stannite ZnCu2SiTe4 (I-42m, no. 121) was studied in DSH, where its calculated width of the largest electronic gap close to E_F equals 1.248 eV and its calculated gap between the highest occupied and lowest unoccupied levels equals 1.248 eV. As measured, it has a band gap of 1.47 eV (tetragonal). InPd2Tm2 (P4/mbm, no. 127) was studied in HSE06, where its magnetic moment per atom equals 0.81 Bohr magnetons per atom.